Formula & Symmetry & Method & Bulk modulus B$_{0}$ [GPa] & expt. \\
\hline
K$_{2}$VO(SeO$_{4}$)$_{2}$ & P2$_{1}$2$_{1}$2$_{1}$ & r2SCAN+U+rVV10 & 43 & - \\
Li3Cr4O8 & P1 & r2SCAN+U & 130 & - \\
Fe$_{3}$Al$_{2}$Ge & P6$_{3}$/mmc & r2SCAN & 143 & - \\
Hf2W3Zn & R-3m & r2SCAN & 197 & - \\
HfO$_{2}$ & Pa$\bar{3}$ & r2SCAN & 256 & HfO2 (PbCl2 type, Pnma): bulk modulus = 340 GPa \\
Ti3NbFe8Sn4 & Pm-3m & r2SCAN & 137 & - \\
Nb$_{5}$Ga$_{3}$ & I4/mcm & r2SCAN & 176 & - \\
BaCO3 & Cmcm & r2SCAN & 59 & BaCO3 (witherite, Pnma): bulk modulus = 50 GPa (diamond-anvil direct volume measurement) \\